DFT results

Formula  Case  Functional  Remark  Average Z*_Born(Ti) [e]  Average Z*_Born(Hf) [e]  Average Z*_Born(Zr) [e]  Average Z*_Born(O) [e]
t-phase Hf0.5Zr0.5O2 (space group P42/nmc) with 6.25 cation% Ti  in-plane lattice fixed to the polar phase's (111) plane at 0% biaxial strain, most stable orientation of this phase, one Hf15Zr15Ti2O64 special quasirandom structure  r2SCAN+rVV10  the tetragonal cell is distorted, and is tetragonal only on average  5.15  5.31  5.38  -2.67